First-principles data

Li2Ni3Si (space group R-3m) was studied in PET-OMat-S (machine-learned potential) (remark: without LO-TO splitting), where its highest-frequency Γ mode without LO–TO splitting equals 464 cm^-1.
NiAg₂W (space group P4/mmm) was studied in r2SCAN meta-GGA, where its density equals 12.43 g/cm³, its mean NN distance equals 2.573 Å, its a-axis lattice constant equals 3.639 Å, its c-axis lattice parameter equals 4.622 Å and its average Ag-site bond length (12 nearest neighbors) equals 2.819 Å.
CoRuMoSi₃ (space group Pmm2) was studied in HISS, where its density of states within about 0.4 eV of the Fermi energy equals 0.296 states/eV per atom.
Ni4CuAl3 (space group P4/mmm) was studied in DFT (PBEsol) (remark: without LO-TO splitting), where its highest-frequency Γ mode without LO–TO splitting equals 354 cm^-1.